Calculated properties

compound; symmetry; theory; result
CoIrZr3; C2/m, #12; r2SCAN; "absolute value of the spin moment μ_S at the Co site (SOC included) 0.53 μ_B; net spin magnetic moment including spin–orbit interaction 0.27 μB per formula unit"
MnO6TiW; P-31c, #163; r2SCAN+U; absolute value of the spin moment μ_S at the Mn site (SOC included) 4.28 μ_B
F12Mg3MnTl4; Im-3m, #229; r2SCAN+U; "absolute value of the spin moment μ_S at the Mn site (SOC included) 4.29 μ_B; net spin magnetic moment including spin–orbit interaction 5.00 μB per formula unit"
NpPbS4Tl2; P2/m, #10; r2SCAN+rVV10; absolute value of the spin moment μ_S at the Np site (SOC included) 2.80 μ_B
Al2IrPt; P4/mmm, #123; r2SCAN; absolute value of the spin moment μ_S at the Ir site (SOC included) 0.22 μ_B
Ac2K2NpS6; C2/m, #12; r2SCAN+rVV10; "absolute value of the spin moment μ_S at the Np site (SOC included) 2.78 μ_B; net spin magnetic moment including spin–orbit interaction 2.87 μB per formula unit"
Am(NO3)(SO4)·3H2O; P21/m; r2SCAN+rVV10; "absolute value of the spin moment μ_S at the Am site (SOC included) 5.32 μ_B; net spin magnetic moment including spin–orbit interaction 5.83 μB per formula unit"
Ti2TaMo; F-43m; r2SCAN; "absolute value of the spin moment μ_S at the Mo site (SOC included) 0.27 μ_B; net spin magnetic moment including spin–orbit interaction 2.19 μB per formula unit"
BiMn2O6Sr; Cm, #8; r2SCAN+U; "absolute value of the spin moment μ_S at the Mn site (SOC included) 3.12 μ_B; net spin magnetic moment including spin–orbit interaction 6.99 μB per formula unit"
C8Cs4N8S8U; P4/n, #85; r2SCAN+rVV10; "absolute value of the spin moment μ_S at the U site (SOC included) 1.60 μ_B; net spin magnetic moment including spin–orbit interaction 1.89 μB per formula unit"
Br8KSn2V; P-1, #2; r2SCAN+U+rVV10; absolute value of the spin moment μ_S at the V site (SOC included) 1.85 μ_B
OsICl6; C2/m; r2SCAN+rVV10; absolute value of the spin moment μ_S at the Os site (SOC included) 1.38 μ_B
F6NaPuTl2; C2/m, #12; r2SCAN; "absolute value of the spin moment μ_S at the Pu site (SOC included) 4.18 μ_B; net spin magnetic moment including spin–orbit interaction 4.86 μB per formula unit"
Bi2NbTi5; P-4m2, #115; r2SCAN; "absolute value of the spin moment μ_S at the Ti site (SOC included) 0.67 μ_B; net spin magnetic moment including spin–orbit interaction 4.53 μB per formula unit"
Fe2Ir6Ni; P4_2/mnm, #136; r2SCAN; "absolute value of the spin moment μ_S at the Fe site (SOC included) 3.08 μ_B; absolute value of the spin moment μ_S at the Ni site (SOC included) 0.70 μ_B"
FePt2W; Pmmm, #47; r2SCAN; absolute value of the spin moment μ_S at the Fe site (SOC included) 3.14 μ_B